Compound  Symmetry  System  Functional  Remark  Defect formation enthalpy ΔHf [eV]
cubic Co7 Ge6 Ti4  Im3̄m, No. 229  neutral germanium vacancy (VGe), 34-atom cell, μi = μi(pure element)  PET-OMat-S (machine-learned potential)  -  2.56
Sr2Ag4ZnSn3  P-4m2  neutral Ag vacancy (site 3 of 3), 30-atom cell, from the pure elements  DFT (PBEsol)  -  0.43
monoclinic C8 Ta5 Zr3  Cm, No. 8  neutral tantalum vacancy (VTa) (site 4 of 5), 48-atom cell, μi = μi(pure element)  PET-OMat-S (machine-learned potential)  -  5.28
orthorhombic As1 Cs1 Na2  Pmmn, No. 59  neutral arsenic vacancy (VAs), 32-atom cell, μi = μi(pure element)  HSE06 hybrid DFT  doubtful: it includes the strain energy of another functional's geometry  2.94
orthorhombic S3 Te1 Zn4  Amm2, No. 38  neutral zinc self-interstitial (Znᵢ), 32-atom cell, μi = μi(pure element)  PET-OMat-S (machine-learned potential)  -  2.28
tetragonal Ca3 La1 Mg4  P4/mmm, No. 123  neutral calcium self-interstitial (Caᵢ), 32-atom cell, μi = μi(pure element)  DFT-LDA  doubtful: it includes the strain energy of another functional's geometry  1.40
orthorhombic Hg1 S1 Te1 Zn1  I2₁2₁2₁, No. 24  neutral mercury vacancy (VHg), 32-atom cell, μi = μi(pure element)  r²SCAN+SOC  doubtful: it includes the strain energy of another functional's geometry  1.45
CsCaSbCl6  P312  neutral Cl vacancy, 27-atom cell, from the pure elements  AM05  -  2.86
rhombohedral Cd1 Te2 Zn1  R3m, No. 160  neutral tellurium vacancy (VTe) (site 5 of 8), 48-atom cell, μi = μi(pure element)  PBEsol+D3(BJ)  doubtful: it includes the strain energy of another functional's geometry  2.37
Pb8S4Se3Te  P-1  neutral Se-on-S antisite (site 2 of 2), 32-atom cell, from the pure elements  PET-OMat-S (machine-learned potential)  -  -0.02
monoclinic Ca2 Ge1 S4  P2₁, No. 4  neutral calcium vacancy (VCa) (site 1 of 2), 28-atom cell, μi = μi(pure element)  rMS-RPBEl  doubtful: it includes the strain energy of another functional's geometry  5.51
Mg3Y3Ag2Zn  P31m  neutral Zn-on-Ag antisite, 27-atom cell, from the pure elements  r2SCAN meta-GGA  -  -0.09
Hf3 Pt1 S8  -  neutral sulfur vacancy (VS) (site 4 of 4) in a sheet, 36-atom cell, μi = μi(pure element)  DFT (PBEsol)  -  1.70
rhombohedral C4 Nb3 Zr1  R3̄m, No. 166  neutral zirconium vacancy (VZr), 32-atom cell, μi = μi(pure element)  AM05  doubtful: it includes the strain energy of another functional's geometry  7.12
Pb4S2SeTe  Pm  neutral Pb vacancy (next to 1 S, 4 Se and 1 Te), 32-atom cell, from the pure elements  rVV10  -  2.31
triclinic Au1 Cu1 Sn3  P1̄, No. 2  neutral gold antisite on the copper site (AuCu), 30-atom cell, μi = μi(pure element)  SevenNet-0 (machine-learned potential)  -  -0.39
orthorhombic Fe1 O4 S1  Pmn2₁, No. 31  neutral oxygen vacancy (VO) (site 2 of 3), 24-atom cell, μi = μi(pure element)  r2SCAN meta-GGA  not the ground state  2.64
hexagonal N2 Pb1 Ti4 Zn1  P6̄m2, No. 187  neutral nitrogen vacancy (VN), 32-atom cell, μi = μi(pure element)  DFT-LDA  doubtful: it includes the strain energy of another functional's geometry  5.26
rhombohedral Cd5 S4 Se3 Zn2  R3m, No. 160  neutral cadmium vacancy (VCd) (site 5 of 5), 42-atom cell, μi = μi(pure element)  r²SCAN+D4  -  3.30
orthorhombic Mo1 Rh2  Cmcm, No. 63  neutral molybdenum vacancy (VMo), Rh-rich case, periodic cell with 36 atoms  DFT (PBEsol)  -  2.93
orthorhombic Mo1 Ni2 Si3  Pmc2₁, No. 26  neutral nickel antisite on the silicon site (NiSi) (9-fold site), 24-atom cell, μi = μi(pure element)  AM05  doubtful: it includes the strain energy of another functional's geometry  2.62
orthorhombic Cd6 S1 Te5  C222, No. 21  neutral tellurium vacancy (VTe) (site 1 of 3), 24-atom cell, μi = μi(pure element)  vdW-DF2  doubtful: it includes the strain energy of another functional's geometry  1.42
monoclinic As1 P2 Y4  P2₁/m, No. 11  neutral phosphorus antisite on the arsenic site (PAs), 28-atom cell, μi = μi(pure element)  PET-MAD-S 1.6 (machine-learned potential)  -  0.04
monoclinic S4 Se2 Sn2 Ta1  C2/m, No. 12  neutral sulfur vacancy (VS) (next to 1 Sn and 2 Ta), 27-atom cell, μi = μi(pure element)  HSE06+D3(BJ)  doubtful: it includes the strain energy of another functional's geometry  2.23